Simulation summary

compound  case  method  remark  Gibbs adsorption energy within the harmonic approximation at 200 °C and 10 Pa [eV]  Gibbs adsorption energy within the harmonic approximation at 300 °C and 10 Pa [eV]  Gibbs adsorption energy within the harmonic approximation at 400 °C and 10 Pa [eV]
AlH2(acac) on Al/Co-terminated CoAl(110)  acac: acetylacetonate  optB88-vdW//rev-vdW-DF2  the same calculation in rev-vdW-DF2 missed its lab check on binding energies; some starts fell apart, so it may be short-lived  -1.98  -1.70  -1.43